Computed values

formula, space group, system, theory, remark, result
BaMgAl3, I-4m2, -, DFT (PBEsol), -, bulk modulus 49 GPa
Pb2SSe2Sn, P-3m1, -, TPSSh, -, calculated smallest direct gap 0.433 eV
AuHf3Ru2, P4/mmm, -, hybrid DFT (HSE06), -, calculated band gap 0.0 eV
NSnYZn2, P4/mmm, in the unit cell of Mg2YSnN, hybrid DFT (HSE06), -, density of states within about 0.2 eV of the Fermi level 0.105 states/eV per atom
BrI3Rb2Sn, Immm, in the unit cell of Cs2SnBrI3, DFT (r2SCAN), without LO-TO splitting, top optical phonon 87 cm⁻¹
InOSe2Y, P4/nmm, -, hybrid DFT (HSE06), -, lattice constant a 3.961 Å; lattice constant c 13.48 Å; density 5.930 g/cm³; mean distance to the nearest neighbour 2.449 Å
elpasolite-type F6GaK2Na, -, -, DFT (r2SCAN), -, volume 14 Å³ per atom
GePb2Te3, P-3m1, -, PET-OMat-S (machine-learned potential), -, lowest optical phonon at the zone centre (negative if imaginary) -48.08 cm⁻¹